Calculated properties

formula & symmetry & method & theoretical band gap [eV] \\
\hline
HfZrTi2N4O2 & P1 & HSE06 & 2.8 \\